Computed values

Q: What does transition-state theory on rev-vdW-DF2//r2SCAN+rVV10 give for the reaction O-H* + Zr(NMe2)4 → O-Zr(NMe2)3* + HNMe2 (Zr(NMe2)4 = tetrakis(dimethylamido)zirconium) on a-HfO2 (6.7 OH/nm²) (10 Pa gas pressure, 1.19 nm² cell) (remark: this method missed its lab check on sticking probabilities; an upper limit; no saddle was found; one patch of a glass that a learned potential made; with estimated vibrations)?
A: The log10 of the net rate per site in s⁻¹ at 150 °C, ignoring competing reactions is 4.2, the log10 of the net rate per site in s⁻¹ at 250 °C, ignoring competing reactions is 4.1, the log10 of the net rate per site in s⁻¹ at 350 °C, ignoring competing reactions is 4.1 and the log10 of the net rate per site in s⁻¹ at 450 °C, ignoring competing reactions is 3.8.

Task: estimate the r²SCAN result for polar orthorhombic (Pca21) Hf0.5Zr0.5O2 with Ca on 6.25% of the cation sites and W on 6.25% of the cation sites (σ = 0, Hf14Zr14Ca2W2O64 SQS (one configuration), monodomain, direction 1 = longest axis, direction 3 = +P defined from the fluorite structure) (remark: not checked against measurements).
Answer: piezoelectric charge coefficient (d33) -2.0 pm/V, piezoelectric charge coefficient (d31) -6.4 pm/V, piezoelectric charge coefficient (d32) -2.1 pm/V, piezoelectric charge coefficient (d15) -4.6 pm/V, piezoelectric charge coefficient (d24) 8.0 pm/V and effective piezoelectric coefficient d33,f of a clamped film along c -4.28 pm/V

Task: estimate the harmonic transition-state theory on optB88-vdW//rev-vdW-DF2 result for Al(CH3)3Cl* → Al(CH3)3* + Cl* on Ru(0001) (remark: the same calculation in rev-vdW-DF2 missed its lab check on barriers; the barrier may be far too high, as the path may not begin at the reactant's lowest pose; further bonds break past the saddle).
Answer: log10 of the reverse rate coefficient in s⁻¹ per surface site at 300 °C, for unit coverages of the reacting species 4.3

Task: estimate the r²SCAN result for a Si dangling bond (backed by three Si) near the interface of HfO2 on Si(001) (0.6 Å into the Si from interface 1, the upper (001) face of Si against HfO2) (remark: one site in one model; the same calculation in HSE06 failed its lab check).
Answer: thermodynamic charge-state transition energy (0/-1) from the top of the silicon valence band 0.62 eV

Q: What does r2SCAN with semicore states give for the 24 Ga atoms in InGaZnO4 quenched into the amorphous state at 270 K ps⁻¹ (quenched, defect-free, sample ID 1) (remark: such values missed their lab check; a learned potential made the glass)?
A: The mean absolute ⁷¹Ga quadrupolar coupling constant C_Q over all sites is 18.0 MHz, the average absolute nuclear quadrupole coupling constant (C_Q) of ⁷¹Ga for the 18 sites with 4-fold oxygen coordination is 19.8 MHz and the average absolute nuclear quadrupole coupling constant (C_Q) of ⁷¹Ga for the 5 sites with 5-fold oxygen coordination is 13.8 MHz.

Q: What does PBEsol on r2SCAN geometries give for Sn replacing Ga at the I_1 fault, (0001) plane, in GaN (gallium nitride) in P63mc (in the q = +1 charge state) (remark: not checked against measurements)?
A: The dopant segregation energy at the site closest to the fault plane, taken from the side of the polar fault with the lower dopant energy, negative values meaning segregation is favored is 0.015 eV and the minimum segregation energy over sites near the planar fault, for the side of the polar fault on which the defect has the lower energy, negative if bound to the fault is 0.002 eV.

Q: What does PBE0-D3(BJ)/SMD//B3LYP-D4 give for OH⁻ attack on a Si(OH)2F-OSiH3 cluster representing SiO2 with Si–O bond rupture in aqueous medium (no further explicit waters, etchant at 1 mol/L, associative path) (remark: this method missed its lab check; with so few waters the separated reactants lie too high, so the etchant seems too reactive)?
A: The free energy of the pre-reaction complex with respect to the isolated reactants at 25 °C is -70.2 kJ mol⁻¹, the Gibbs free energy of the first transition state (Si-O bond formation and H transfer) relative to the separated reactants at 25 °C is -11.7 kJ mol⁻¹, the free energy ΔG of the reaction intermediate referenced to infinitely separated reactants (adduct, 25 °C) is -78.2 kJ mol⁻¹, the relative free energy of TS2 at 25 °C (Si-O cleavage, separated reactants taken as zero) is -39.3 kJ mol⁻¹ and the product-complex free energy at 25 °C, referenced to the free reactants is -65.5 kJ mol⁻¹.

Q: What does r2SCAN+rVV10 give for one Zn atom on a free-standing octahedral (1T) HfS2 monolayer missing one S atom from the upper face and a nearest S atom from the lower face (remark: not checked against measurements)?
A: The trans-sheet penetration energy barrier measured from the as-landed position is 0.89 eV.

Task: estimate the r2SCAN+rVV10 result for an MFM capacitor at V = 0 (film: Pca21 Hf0.5Zr0.5O2 (001), both electrodes: V (110)) (8 cation planes thick, ordered alloy, bcc V strained to fit the film, abrupt single-domain model, polarization counted from cubic fluorite, at the interface that the polarization points away from) (remark: not checked against measurements).
Answer: density of atomic contacts across the interface between film-side O and electrode-side V 22.7 per nm², shortest O(film)–V(electrode) distance 1.97 angstrom, avg. contact length, film O to electrode V 2.07 angstrom, density of atomic contacts across the interface between film-side Zr and electrode-side V 16.4 per nm², shortest Zr(film)–V(electrode) distance 2.74 angstrom and avg. contact length, film Zr to electrode V 3.42 angstrom

Q: What does r²SCAN give for the asymmetric Σ9[1-10](11 11 -1)/(-1-11) tilt GB of an fcc Ir bicrystal?
A: The largest interstitial void radius, measured to the nearest nucleus is 2.15 angstrom.

Q: What does RPBE//rev-vdW-DF2 give for the elementary step WO2Cl2* + Zn* → WO2Cl* + ZnCl* on W(110) (remark: this method puts whole depositions too far uphill; a pose with a barely broken bond is lower)?
A: The ΔE_rxn (species adsorbed separately) is -0.36 eV.

Q: What does ωB97M-V//ωB97X-D3(BJ) give for the gas-phase dissociation CoCp(CO)(N2)⁻ → Co(CO)(N2) + Cp⁻ (remark: not checked against measurements; the double hybrid and the other functionals disagree; spin-contaminated; the ion is at best metastable)?
A: The 0 K dissociation energy is 1.80 eV.

Q: What does RPBE//rev-vdW-DF2 give for CH3CH(CH3)NCCHNC(CH)CH3* on Al/Co-terminated CoAl(110) (remark: the same calculation in rev-vdW-DF2 missed its lab check; the program warned about an electronic state)?
A: The formation energy referenced to gas-phase CH4, NH3 and H2 is 9.91 eV.

Q: What does RPBE//rev-vdW-DF2 give for CH2NH* on Si/Ti-terminated Ti5Si3(0001) (remark: the same calculation in rev-vdW-DF2 missed its lab check; its magnetic state may differ from rev-vdW-DF2's; the program warned about an electronic state)?
A: The E_ads (negative if bound) is -1.80 eV and the formation energy referenced to gas-phase CH4, NH3 and H2 is 0.66 eV.

Q: What does RPBE//rev-vdW-DF2 give for dissociation of adsorbed SiCl2I into SiCl2* and I* on Si-terminated CoSi2(111)?
A: The activation energy (E_a) relative to the adsorbed reactant state is 0.06 eV.

Task: estimate the DFT-LDA result for HfO2:Sc (6.25 cat%) in the monoclinic P21/c phase with compensating V_O on 1.56% of sites (on a (001) polar-phase template at -3% epitaxial strain, in its own energetically favored orientation, one Hf30Sc2O63 quasirandom configuration) (remark: not checked against measurements).
Answer: tr(ε^S)/3 (static, relative) 16.3, static ε_zz at fixed strain, z along the film normal, the long axis along z and the twofold axis normal to z 14.3, orientationally averaged ε_∞ 5.01, smallest principal value of ε_r^S (static) 14.0, intermediate principal static dielectric constant at constant strain 17.0 and highest principal static k value at fixed strain 18.0

Task: estimate the rev-vdW-DF2 result for the CCHCHCO* fragmentation step giving CHCHC* + CO* on an Ni(111) slab.
Answer: d(C–C) at the saddle point for the bond being cleaved 1.81 angstrom, magnitude of the imaginary frequency at the transition state in the rigid-slab approximation 393 cm-1, net atomic Bader charges summed over the adsorbate in the transition state -0.79 e and zero-point energy correction to the forward activation energy -0.05 eV

Task: estimate the ωB97M-V/SMD//B3LYP-D4 with no outer waters result for the inner-sphere complexation of [CoCl(H2O)5]²⁺ with Cl⁻ in water to give [CoCl2(H2O)4]⁺ and H2O (remark: this method missed its lab check; the method's mean absolute error on like measurements is 8.1 log units; a closed shell was kept, though an open one is lower).
Answer: common logarithm of the equilibrium binding constant at 25 °C 10.0 and Δ_rG° at 25 °C -56.9 kJ mol⁻¹

Q: What does transition-state theory on rev-vdW-DF2//r2SCAN+rVV10 give for the reaction [C2H3O2]* + HfI4 → I* + [C2H3O2]HfI3 at a full inhibitor layer of acetic acid (bound by AcOH + NH2* → C2H3O2* + NH3; 4.3 per nm²), less one molecule per cell, on amorphous Si3N4 with 4.3×10¹⁴ cm⁻² NH2 and 4.3×10¹⁴ cm⁻² NH (10 Pa gas pressure, 1.16 nm² cell) (remark: not checked against measurements; its edge-sharing tetrahedra may be unusually reactive; one patch of a glass that a learned potential made; the slab has a lower form; with estimated vibrations)?
A: The lg(k/s⁻¹) for the reaction starting from the adsorbed state, 250 °C is -9.5.

Q: What does LAK on r2SCAN geometries give for an O atom (bonded to 1 In, 1 Ga and 1 Zn; 3.20 Å from the defect) at interstitial H (charge -1; as a hydroxyl; nearest metals Ga at 2.4 Å, Ga at 2.4 Å, In at 2.6 Å, In at 2.6 Å and Ga at 3.0 Å) in amorphous In-Ga-Zn oxide (In:Ga:Zn = 1:3:2) (remark: such values missed their lab check; a learned potential made the glass; it may ionize in a larger cell; metals trap two of the electrons, and in HSE06 such forms are almost never as stable as charge +1)?
A: The ¹⁷O C_Q is 4.66 MHz.

Task: estimate the rev-vdW-DF2 result for Si-terminated tetragonal MoSi2(112) with one Mo atom 5.0 Å below the surface replaced by Rh (remark: this method missed its lab check on pure metals).
Answer: substitution energy of Rh for Mo relative to bulk Rh and bulk Mo 0.46 eV

Q: What does binary-encounter-Bethe (BEB) theory on Hartree-Fock orbitals with an ωB97M-V threshold give for gaseous Mo(NtBu)(NH2) (name: amido(tert-butylimido)molybdenum) (remark: not checked against measurements; Hartree-Fock's electronic state may differ from DFT's)?
A: The total electron-impact ionization cross section Q_ion(50 eV) is 18.9 Å², the total electron-impact ionization cross section Q_ion(70 eV) is 20.0 Å², the total electron-impact ionization cross section Q_ion(100 eV) is 19.6 Å², the total electron-impact ionization cross section Q_ion(200 eV) is 15.6 Å², the total electron-impact ionization cross section Q_ion(500 eV) is 9.23 Å² and the total electron-impact ionization cross section Q_ion(1000 eV) is 5.60 Å².

Task: estimate the r2SCAN+rVV10//rev-vdW-DF2 result for Al(CH3)3 adsorbed on the (110) facet of Al3Ta with Al as the terminating layer (remark: the same calculation in rev-vdW-DF2 missed its lab check on binding energies; some starts fell apart, so it may be short-lived).
Answer: ΔG_ads (harmonic approximation, 200 °C, 10 Pa) 0.02 eV, ΔG_ads (harmonic approximation, 300 °C, 10 Pa) 0.31 eV and ΔG_ads (harmonic approximation, 400 °C, 10 Pa) 0.59 eV

Task: estimate the r2SCAN+rVV10 result for one Mo atom on free-standing graphene with a single C vacancy under 6% biaxial tensile strain (at the relaxed adatom position).
Answer: QTAIM charge of Mo 1.29 e, m_Hirshfeld(Mo) 1.79 μB, N↑ − N↓ 2 μB and d_min(Mo–C) 1.96 angstrom

Q: What does DFT-LDA give for rutile-structured TiO2 with Ti-site co-substitution of 1 Mg and 2 Sb per 8-f.u. supercell (minimum-energy arrangement among those tried, cell and ions relaxed to zero stress, Imm2, a ≤ b along the undistorted rutile axes) (remark: the same calculation in PBEsol on the r2SCAN+rVV10 structure missed its lab check)?
A: The ε_∞ along a is 5.66, the ε_∞ (E ∥ b) is 5.66 and the high-frequency dielectric constant along c is 6.34.

Q: What does transition-state theory on optB88-vdW//r2SCAN+rVV10 give for the reaction [C2H3O2]* + AlMe2(OiPr) → Me* + [C2H3O2]AlMe(OiPr)* (AlMe2(OiPr) = isopropoxodimethylaluminium) at a full inhibitor layer of acetic acid (bound by AcOH → C2H3O2* + ½ H2; 6.7 per nm²) on pristine Cu(111) (10 Pa gas pressure, 1.48 nm² cell) (remark: not checked against measurements; a chelated product may be lower; from a constrained structure, not a true saddle; with estimated vibrations)?
A: The base-10 logarithm of the reverse rate coefficient in s⁻¹ at 250 °C is -5.6.

Task: estimate the HSE06 ΔSCF result for a Si atom (bonded to 1 O at 1.62 Å, 1 N at 1.84 Å and 2 Si at 2.36 to 2.41 Å; 2.3 Å from the defect's centre; 0.7 Å into the Si from the interface) at interstitial H (charge +1; at the interface) in a stack of Si4O5N2/Si(001) interface (remark: atoms' shifts narrowly missed their lab check; one small model of the interface; the frozen core made Si's shifts 12% too large in test molecules).
Answer: binding-energy shift of the Si 2p photoemission line from its mean position in the defect-free Si interior 2.35 eV

Task: estimate the scalar-relativistic PBE0 result for an isolated pair of neutral H and V atoms (lowest electronic state found, relative to the separate atoms) (remark: not checked against measurements).
Answer: V(r = 0.6 Å) 37.30 eV, V(r = 0.7 Å) 21.88 eV, V(r = 0.8 Å) 12.98 eV, V(r = 0.9 Å) 7.425 eV, V(r = 1 Å) 3.790 eV and V(r = 1.1 Å) 1.362 eV

Q: What does transition-state theory on RPBE//r2SCAN+rVV10 give for the etch step (*Si)(*SiH)2SiH + NH3(g) → (*Si)(*SiH)SiH(NH2) + *SiH2 (NH3 breaking the Si-Si chain bond) on hydrogen-terminated silicon (110) with one Si-H bond per top-layer atom (in-plane cell area of 1.25 nm²) (remark: r2SCAN+rVV10 missed its lab check on barriers)?
A: The log₁₀[r(1 Torr, 25 °C)/s⁻¹] for reaction from the gas phase (r per free site) is -33.9, the log₁₀[r(1 Torr, 250 °C)/s⁻¹] for reaction from the gas phase (r per free site) is -18.3 and the log₁₀[r(1 Torr, 600 °C)/s⁻¹] for reaction from the gas phase (r per free site) is -9.8.

Q: What does r²SCAN give for an O atom (bonded to 1 In and 3 Zn; 2.99 Å from the defect) at interstitial H (charge +1; as a hydroxyl; nearest metals In at 2.5 Å, Zn at 2.5 Å, Zn at 2.5 Å, Zn at 2.7 Å and In at 2.8 Å) in non-crystalline In–Ga–Zn oxide with [In]:[Ga]:[Zn] = 1:1:4 (remark: not checked against measurements; a learned potential made the glass; includes a lasting rearrangement of the glass; without the cell's charged background, about 0.2 eV higher per unit of positive charge; with the core hole its sign may differ)?
A: The O 1s binding energy shift in the initial-state approximation, relative to the O mean in the pristine film is -0.06 eV and the O 1s binding energy shift in the initial-state approximation, relative to the same atom without the defect is -0.04 eV.

Q: What does harmonic transition-state theory on rev-vdW-DF2 give for the reaction CH3N(C)CH2CH2NCH3* → CH3N(C)CH2CH2NCH2* + H* on Al/Ni-terminated NiAl(110) (remark: this method missed its lab check on barriers)?
A: The log10 k_fwd (s⁻¹) at 200 °C is 5.0, the log10 k_fwd (s⁻¹) at 300 °C is 6.3, the log10 k_fwd (s⁻¹) at 400 °C is 7.3 and the log10 of the reverse rate coefficient in s⁻¹ per surface site at 300 °C, for unit coverages of the reacting species is 6.1.

Q: What does HSE give for Bi incorporated on the S sublattice in 2H-tungsten disulfide (remark: not checked against measurements)?
A: The free-to-bound emission linewidth at 300 K (electron capture in charge state 0) is 0.16 eV.